DFT results

Task: estimate the r²SCAN+rVV10 result for HgSnSe [Cmcm].
Answer: DOS(EF) 0.057 per eV per atom